Computed values

Crystal  Symmetry  System  Functional  Remark  Result
La4C4SO3  #8  -  r²SCAN  -  average high-frequency dielectric constant 4.589; n∞ (orientational average) 2.142
TaNO  #109  +0.75% biaxial strain parallel to (001)  DFT-LDA  -  average high-frequency dielectric constant 7.734; n∞ (orientational average) 2.781; Δn (ne − no) -0.146
SrCaGaSbO6  #82  -  r²SCAN  -  average high-frequency dielectric constant 3.947; n∞ (orientational average) 1.987; Δn (ne − no) 0.016
Cd2SbAsS4Br2  Cm  -  EV93  -  average high-frequency dielectric constant 7.138; n∞ (orientational average) 2.672
SnHgTeSe  #8  -  GGA-PBEsol  doubtful  average high-frequency dielectric constant 16.38; n∞ (orientational average) 4.047
K2PtSe2 (potassium platinum selenide)  #71  -  r²SCAN  -  average high-frequency dielectric constant 5.505; n∞ (orientational average) 2.346
SnC (tin carbide)  #136  -  GGA-PBEsol  doubtful  average high-frequency dielectric constant 9.534; n∞ (orientational average) 3.088
Sc2InAl2N5 (scandium indium aluminum nitride)  #12  -  r²SCAN  -  average high-frequency dielectric constant 7.040; n∞ (orientational average) 2.653